Computed values

Within PBE+U, Na2NiGe2O6 (Fdd2, No. 43) is found to have a mean atomic volume of 14.0 Å3/atom.
Mo2STe3 (P3m1) (+2% biaxial strain in the (0001) plane) was studied in rev-vdW-DF2, where its mean atomic volume equals 23.9 Å3/atom.
Within DFT-PBEsol, Cr2ZrTiN4 (Pmm2) (+1.5% uniaxial strain along [010], other dimensions held) is found to have a magnetization M of 0.54 μ_B/atom.
Within PW91, Sr2InVO6 (Fm-3m) (+2.25% shear strain between [110] and [001]) (remark: doubtful) is found to have a conduction-band effective mass of 2.08 mₑ.
strontium gallium tantalate (I4/m, No. 87) (-3% axial strain in the [001] direction) was studied in DFT-PBEsol, where its calculated minimum direct band gap equals 4.057 eV.
Within hybrid DFT (HSE06), CsLiO (cesium lithium oxide) (Cmcm, No. 63) is found to have a calculated Eg of 2.84 eV.
W3MoSe6Te2 (P3m1, No. 156) was studied in PBE+D3(BJ), where its mean atomic volume equals 20.9 Å3/atom.
Within PBE+D3(BJ), Sc2Bi2AsCl (P3m1, No. 156) is found to have a formation energy from the elements of -0.64 eV atom⁻¹.